At the r2SCAN+rVV10//rev-vdW-DF2 level, Al(CH3CH(CH2)CH3)2Cl adsorbed on Al-terminated NiAl(100) (remark: the same calculation in rev-vdW-DF2 missed its lab check) shows an adsorption energy (negative values indicate binding) of -2.41 eV and a ΔE_f [Al(s), CH4(g), HCl(g), H2(g) reference] of 2.21 eV.
At the RPBE//rev-vdW-DF2 level, CH3OH on the (0001) surface of ruthenium precovered with 2.9 PF3 species per nm² (slab area 1.02 × 10⁻¹⁴ cm² per cell) (remark: the same calculation in rev-vdW-DF2 missed its lab check on clean surfaces) shows an adsorption energy (negative values indicate binding) of -0.20 eV and a change in adsorbate binding energy from the clean surface (positive = weakened, negative = strengthened) of -0.08 eV.
According to ωB97M-V//r2SCAN+rVV10, CHF3 on Si(111) terminated by one CH3 group per surface Si atom (intact molecule, surface coverage 0.87 nm^-2) (remark: not checked against measurements) has an E_ads (negative for stable adsorption) of -0.17 eV.
At the RPBE-D3//r2SCAN+rVV10 level, acetic acid adsorbed on diamond(111), with one H on each top C atom (intact molecule, surface coverage 1.14 nm^-2) (remark: not checked against measurements) shows an E_ads (negative for stable adsorption) of -0.26 eV.
According to ωB97M-V//r2SCAN+rVV10, acetylacetone (enol) adsorbed on α-cristobalite SiO2(101) with 4.9 Cl per nm² (coverage 0.61 per nm², intact) (remark: not checked against measurements) has an E_ads (negative for stable adsorption) of -0.55 eV.
According to r2SCAN+rVV10//rev-vdW-DF2, Ir(EtCp)(chd) adsorbed on Ir(211) precovered with 7.7 CO per nm² (1.82 nm² cell, chd: 1,3-cyclohexadiene) (remark: the same calculation in rev-vdW-DF2 missed its lab check on clean surfaces; an adsorbate's ring lies on the surface, and has nearly left its metal) has an adsorption energy (negative values indicate binding) of -3.16 eV and a change in adsorbate binding energy from the clean surface (positive = weakened, negative = strengthened) of 2.53 eV.
At the rev-vdW-DF2//r2SCAN+rVV10 level, Cl2 adsorbed on fluorinated bixbyite In2O3(111), with 3.4 bridging F per nm² (coverage 0.56 per nm², intact) (remark: not checked against measurements) shows an E_ads (negative for stable adsorption) of -0.54 eV.
At the RPBE-D3//r2SCAN+rVV10 level, RuCp2 adsorbed on Ge(100)-(2×1), with one SH and one H on each dimer, and every SH on the same side of the row (intact molecule, surface coverage 0.78 nm^-2) (remark: not checked against measurements) shows an E_ads (negative for stable adsorption) of -0.66 eV.
According to r2SCAN+rVV10//rev-vdW-DF2, Pt(111) with adsorbed CF4 (remark: the same calculation in rev-vdW-DF2 missed its lab check) has an adsorption energy (negative values indicate binding) of -0.26 eV and an E_form (ref. HF(g), CH4(g), H2(g)) of 2.27 eV.
According to rev-vdW-DF2//r2SCAN+rVV10, MoO2Cl2 adsorbed on hydroxylated MgO(111), with 13.1 bridging OH per nm² (intact molecule, surface coverage 1.09 nm^-2) (remark: not checked against measurements; a bond of the surface opens) has an E_ads (negative for stable adsorption) of -1.12 eV.
At the rev-vdW-DF2 level, NiCp2 adsorbed on bare Mo(110) (intact molecule, surface coverage 0.89 nm^-2) (remark: the same calculation in r2SCAN+rVV10 missed its lab check; partly dissociated, with a bond stretched by over 18%; at best metastable, as a reacted form is lower in r2SCAN+rVV10) shows an E_ads (negative for stable adsorption) of -5.18 eV.
At the ωB97M-V//r2SCAN+rVV10 level, CF2 adsorbed on GaN(10-10) with one NH2 on each top Ga and one H on each top N (intact molecule, surface coverage 1.01 nm^-2) (remark: not checked against measurements; at best metastable, as a reacted form is lower in r2SCAN+rVV10) shows an E_ads (negative for stable adsorption) of -0.91 eV.
At the RPBE-D3//r2SCAN+rVV10 level, GeH4 on rutile TiO2(110) with a chlorinated surface of 2.6 terminal and 2.6 bridging Cl per nm² (intact molecule, surface coverage 0.87 nm^-2) (remark: not checked against measurements; depends on the slab's thickness; at best metastable, as a reacted form is lower in r2SCAN+rVV10) shows an E_ads (negative for stable adsorption) of -0.55 eV.
According to ωB97M-V//r2SCAN+rVV10, Pt(MeCp)Me3 adsorbed on hydroxylated β-Ga2O3(010), with 5.8 terminal OH and 5.8 bridging OH per nm² (coverage 0.73 per nm², intact) (remark: not checked against measurements) has an E_ads (negative for stable adsorption) of -0.99 eV.
According to optB88-vdW//rev-vdW-DF2, Co(CO)3(NO) on Si-terminated CoSi2(111) with a preadsorbed CH3 density of 5.4 × 10¹⁴ cm⁻² (slab area 1.12 × 10⁻¹⁴ cm² per cell) (remark: the same calculation in rev-vdW-DF2 missed its lab check on clean surfaces; the surface itself rearranges) has an adsorption energy (negative values indicate binding) of -1.13 eV.
According to rev-vdW-DF2//r2SCAN+rVV10, EtOH adsorbed on GaAs(100)-(2×2), ending in As-S pairs (coverage 0.78 per nm², intact) (remark: not checked against measurements) has an E_ads (negative for stable adsorption) of -0.55 eV.
At the RPBE//rev-vdW-DF2 level, AlH3(N(CH3)3) adsorbed on Al-terminated γ-TiAl(110) precovered with 6.6 I per nm² (slab area 1.37 × 10⁻¹⁴ cm² per cell) (remark: the same calculation in rev-vdW-DF2 missed its lab check on clean surfaces; the layer rearranges into a higher form than its reference, and a lower one may exist; it may split as it lands; may include a further rebuilding of the surface) shows an adsorption energy (negative values indicate binding) of 0.49 eV.
At the RPBE-D3//r2SCAN+rVV10 level, TaCl5 adsorbed on monolayer WSe2 (freestanding) (intact molecule, surface coverage 0.66 nm^-2) (remark: not checked against measurements) shows an E_ads (negative for stable adsorption) of -0.58 eV.
According to vdW-DF2, CHF3 on the bare Ta-terminated θ-TaN(0001) surface (intact molecule, surface coverage 1.12 nm^-2) (remark: the same calculation in r2SCAN+rVV10 missed its lab check; the surface is metastable, as it has a lower form) has an E_ads (negative for stable adsorption) of -0.16 eV.
According to optB88-vdW//rev-vdW-DF2, Cu(hfac)(cod) adsorbed on Al-terminated θ-CuAl2(001) precovered with 1.6 CH3CH(CH2)CH3 per nm² (1.83 nm² cell, cod: 1,5-cyclooctadiene, hfac: hexafluoroacetylacetonate) (remark: the same calculation in rev-vdW-DF2 missed its lab check on clean surfaces; the surface itself rearranges; an adsorbed state may be short-lived; it may split as it lands; the layer has a lower arrangement that the search missed) has an adsorption energy (negative values indicate binding) of -3.89 eV.
According to RPBE//rev-vdW-DF2, SiH3N(CH3)2 on MnP-type RhSi(011) (axes b < a < c), Si termination, precovered with 10.1 F per nm² (slab area 1.58 × 10⁻¹⁴ cm² per cell) (remark: the same calculation in rev-vdW-DF2 missed its lab check on clean surfaces; the surface itself rearranges; the layer rearranges into a lower form than its reference; it may split as it lands; the layer has a lower arrangement that the search missed; may include a further rebuilding of the surface) has an adsorption energy (negative values indicate binding) of 0.01 eV.
At the r2SCAN+rVV10//rev-vdW-DF2 level, atomic F adsorbed on Rh(111) precovered with 11.9 F per nm² (1.01 nm² cell) (remark: the same calculation in rev-vdW-DF2 missed its lab check on clean surfaces; the slab's lower magnetic state isn't used) shows an adsorption energy (negative values indicate binding) of -2.36 eV and a change in adsorbate binding energy from the clean surface (positive = weakened, negative = strengthened) of 1.39 eV.
At the r2SCAN+rVV10 level, SiH2(NEt2)2 adsorbed on a free monolayer of WS2 (intact molecule, surface coverage 0.72 nm^-2) (remark: not checked against measurements) shows an E_ads (negative for stable adsorption) of -0.68 eV.
According to RPBE//rev-vdW-DF2, adsorbed atomic Cl on Si-terminated TaSi2(10-12) precovered with 15.7 × 10¹⁴ F atoms/cm² (slab area 1.53 × 10⁻¹⁴ cm² per cell) (remark: the same calculation in rev-vdW-DF2 missed its lab check on clean surfaces; the surface itself rearranges; the layer rearranges into a lower form than its reference; the search may have missed a lower arrangement of the layer; may include a further rebuilding of the surface) has an adsorption energy (negative values indicate binding) of -1.88 eV and a change in adsorbate binding energy from the clean surface (positive = weakened, negative = strengthened) of 1.23 eV.
According to r2SCAN+rVV10, Mo(CO)6 adsorbed on Si0.5Ge0.5(100) terminated by OH at every dimer Si and H at every dimer Ge, on alternating sides of the row (intact molecule, surface coverage 0.82 nm^-2) (remark: not checked against measurements; one random arrangement of the alloy) has an E_ads (negative for stable adsorption) of -0.62 eV.
According to rev-vdW-DF2, SiH2I2 adsorbed on Ni/Si-terminated NiSi(111) precovered with 1.9 (EtCp) per nm² (slab area 1.54 × 10⁻¹⁴ cm² per cell) (remark: this method missed its lab check on clean surfaces) has an adsorption energy (negative values indicate binding) of -1.00 eV.
According to rev-vdW-DF2//r2SCAN+rVV10, CF4 on bare La2O3(0001) in its hexagonal polymorph (intact molecule, surface coverage 0.83 nm^-2) (remark: not checked against measurements) has an E_ads (negative for stable adsorption) of -0.18 eV.
According to RPBE//rev-vdW-DF2, SiF3N(CH3)2(ads) on Mo5Si3(110) with Si termination (remark: the same calculation in rev-vdW-DF2 missed its lab check) has an adsorption energy (negative values indicate binding) of 0.22 eV and a formation energy with respect to gaseous CH4, NH3, SiH4, HF and H2 of -1.43 eV.
According to RPBE-D3//r2SCAN+rVV10, SiMe2(NMe2)2 adsorbed on amorphous Al2O3 with 7.2 F per nm² (intact molecule, surface coverage 0.90 nm^-2) (remark: not checked against measurements; one small patch, and a learned potential made the glass; the surface is metastable, as it has a lower form) has an E_ads (negative for stable adsorption) of -1.77 eV.
At the rev-vdW-DF2 level, H2O adsorbed on Si-terminated IrSi(011) (axes b < a < c) precovered with 5.1 OH per nm² (slab area 1.57 × 10⁻¹⁴ cm² per cell) (remark: this method missed its lab check on clean surfaces) shows an adsorption energy (negative values indicate binding) of -0.71 eV.
At the r2SCAN+rVV10 level, CHF3 on bare TiN(111) (Ti termination) (intact molecule, surface coverage 1.08 nm^-2) (remark: this method missed its lab check; the slab's magnetism is unchecked; the slab's magnetism is probably much exaggerated) shows an E_ads (negative for stable adsorption) of -0.26 eV.
According to r2SCAN+rVV10//rev-vdW-DF2, SiHCl3(ads) on (Co,Si)-terminated CoSi(100) with Cl preadsorbed at 8.5 nm⁻² (slab area 1.17 × 10⁻¹⁴ cm² per cell) (remark: the same calculation in rev-vdW-DF2 missed its lab check on clean surfaces; the surface itself rearranges; the slab's lower magnetic state isn't used) has an adsorption energy (negative values indicate binding) of -0.37 eV.